Computed values

## Br loss from SiBr₃* to give SiBr₂* and Br* on the Si-terminated (210) facet of TiSi (axis convention b < c < a)
optB88-vdW//rev-vdW-DF2 results
remark: not checked against measurements
ΔE_r (each adsorbed species calculated separately): -0.23 eV

## a Si dangling bond (backed by three Si) near the interface of HfO2 on Si(001), 0.7 Å into the Si from interface 2, the lower (001) face of Si against HfO2, total charge 0, reaction: Si• + H2O → Si-OH + H
LC-ωPBE results
remark: one path at one site in one model; the molecule starts bonded to another atom; the released atom ends up bonded, not free; an end point may not be fully relaxed; more than one step, with one saddle converged; not checked against measurements
forward reaction barrier: 0.37 eV

## (La, W)-codoped t-HfO₂ (P42/nmc) with dopants on 12.5% and 6.25% of cation sites, respectively, zero pressure, one Hf₂₆La₄W₂O₆₄ SQS
LDA results
remark: not checked against measurements; the tetragonal cell is distorted, and is tetragonal only on average
tr(ε_∞)/3: 5.25

## gaseous SbO2Cl, name: chlorodioxoantimony
ωB97M-V//ωB97X-D3(BJ) results
remark: not checked against measurements; spin-contaminated
vertical detachment energy (VDE) of the anion: 4.27 eV

## reaction Ru(CH2CHCH2)2(cod)* + O* → Ru(CH2CHCH2)2* + cyclo[CH(O)CH2CH2CHCHCH2CH2CH]* on Ru(0001), cod: 1,5-cyclooctadiene
harmonic transition-state theory on RPBE//rev-vdW-DF2 results
remark: only an estimate, as no saddle converged
log₁₀(k_1/s⁻¹), forward step, per site with θ = 1 for each adsorbed reactant, T = 200 °C: -0.8
log₁₀(k_1/s⁻¹), forward step, per site with θ = 1 for each adsorbed reactant, T = 300 °C: 2.1
log₁₀(k_1/s⁻¹), forward step, per site with θ = 1 for each adsorbed reactant, T = 400 °C: 4.1
log10 of the site-normalized backward rate constant in s⁻¹ at unit coverages, 300 °C: -1.1

## α-quartz SiO2 [P3221], Sn on Si's site, net spin 0 μB at charge 0 and 1 μB at charge -1
r2SCAN results
remark: the same atoms are lower as another defect
total mass-weighted distortion ΔQ (0/-1): 6.21 amu^½ Å
peak atomic displacement for the 0/-1 charge-state pair: 0.78 Å

## RuCl₃···HCl complex in the exit channel of the gas-phase abstraction reaction between RuCl₄ and atomic hydrogen, spin doublet
r2SCAN-D4//ωB97X-D3(BJ) results
remark: not checked against measurements; a ground state's spin is unsure; spin-contaminated
ΔH_298 with respect to the isolated reactants: -163.4 kJ/mol

## (010)-oriented monoclinic ZrO₂ between two (001)-oriented TiN electrodes with O added at an areal density of 5.5 nm⁻², O atom (bonded to 1 Ti at 1.98 Å and 2 Zr at 2.04 to 2.17 Å; 2.5 Å from the defect's centre; 1.9 Å into the monoclinic ZrO2(010) from the electrode's outer plane) at an O vacancy (2.0 Å into the monoclinic ZrO2(010) from the electrode's outer plane) in a stack
LAK ΔSCF on r2SCAN geometries results
remark: atoms' shifts narrowly missed their lab check; one small model of the interface; includes a wider rearrangement of the stack; atoms move off their sites; the defect has rebonded away from its first site; the oxide's binding energies are probably too high
O 1s core-level binding energy referenced to E_F and calibrated against one experimental peak: 530.41 eV

## aqueous Si-Ge scission with HF as the etching species (SiH₂F-GeH₃ cluster for SiGe), plus 3 explicit H2O, etchant conc. 1 M, proceeding associatively
ωB97M-V/C-PCM//B3LYP-D4 results
remark: this method missed its lab check; ωB97M-V's barriers for Ge and SiGe are far above those from measured etch rates
overall free-energy barrier ΔG‡ (25 °C, largest climb from the reactants or any earlier minimum): 83.1 kJ/mol
log10 of the pseudo-first-order Eyring rate constant per bond in s⁻¹ at 25 °C and 1 mol/L etchant: -1.8

## V_O in amorphous Ga-Zn-O (Ga:Zn = 1:1 at. ratio), number of atoms: 162, sample index: 6
HSE06 + transition-state theory with r2SCAN prefactors results
remark: a learned potential made the glass; not checked against measurements
base-10 logarithm of the defect diffusivity in cm²/s at 100 °C in the +2 charge state: -23.8
base-10 logarithm of the defect diffusivity in cm²/s at 200 °C in the +2 charge state: -19.2
base-10 logarithm of the defect diffusivity in cm²/s at 300 °C in the +2 charge state: -16.3
base-10 logarithm of the defect diffusivity in cm²/s at 400 °C in the +2 charge state: -14.3

## N at the Σ3 (111)[1-10] symmetric tilt grain boundary in fcc Ir, one solute atom per 0.77 nm²
r2SCAN results
remark: this method missed its lab check
impurity segregation energy at the preferred site with respect to an interstitial position in bulk Ir (negative = exothermic): -0.08 eV

## the reaction SiH3OC(CH3)(CHC(CH3)(O))* → acac* + SiH3* on Rh(111), acac: acetylacetonate
harmonic transition-state theory on rev-vdW-DF2 results
remark: this method missed its lab check on barriers; a lower, chelated state may have been missed; the barrier may be far too high, as the path may not begin at the reactant's lowest pose; it probably has a faster way to split; no saddle was found on the path; a reactant or product has no intact minimum; further bonds break past the saddle
log₁₀ of the forward rate constant k_f (s⁻¹) at 200 °C: 3.9
log₁₀ of the forward rate constant k_f (s⁻¹) at 300 °C: 5.9
log₁₀ of the forward rate constant k_f (s⁻¹) at 400 °C: 7.2